compound & symmetry & case & method & remark & result \\
\hline
Fr2AgGaF6 & Fm-3m & neutral Fr vacancy, 30-atom cell & r²SCAN & - & total magnetization of the cell 1 μ_B; maximum spin magnetic moment on a single atom 0.238 μ_B \\
intermetallic WIr$_3$Co$_2$ & - & (110) slab, about 8 Å thick (on the ordered crystal's own axes), with Ru for the outermost Co & HSE & - & magnetization M 0.70 μB per atom \\
platinum silicide (Pt$_2$Si$_3$) & P6$_3$/mmc & substitutional Ge on the Pt site, 1 in 12 & OFR2 & doubtful: it includes the strain energy of another functional's geometry & substitutional energy 2.49 eV \\
intermetallic MnRhCoZn & F$\bar{4}$3m & neutral Co-on-Zn antisite defect, 32-atom cell, from the pure elements & MACE-MPA-0 (machine-learned potential) & - & defect formation enthalpy ΔH$_f$ 0.93 eV \\